First-principles data

Q: What does PBEsol give for a 2D form of Pt2Se3S (remark: doubtful: the cell and its end members may not have kept one structure)?
A: The mixing energy relative to isostructural PtS2 and PtSe2 sheets is 6.463 meV per atom.